With hybrid DFT (HSE06), we obtain for GaAgP2S6 [P2_1, monoclinic] a calculated band-gap energy of 2.05 eV.